Simulation summary

DFT (PBEsol) run on monoclinic Al₄NaZr in Pm finished: density of states within about 0.4 eV of the Fermi level = 0.480 states/eV per atom
DFT (PBE) run on zinc-blende GaAs in F-43m, (110) surface, 12.2 Å film finished: ionization energy = 4.90 eV; vs experimental value: ionisation energy 5.49 eV ((110) face, photothreshold)
MACE-MPA-0 (machine-learned potential) run on orthorhombic Co₃NiSi₈ in Pmmm, Zn_Co (site 2 of 2), on 1 of 6 sublattice sites finished: substitution energy = 3.40 eV
DFT (PBE) run on hexagonal InO₃Sc in P6₃/mmc finished: calculated smallest direct gap = 2.196 eV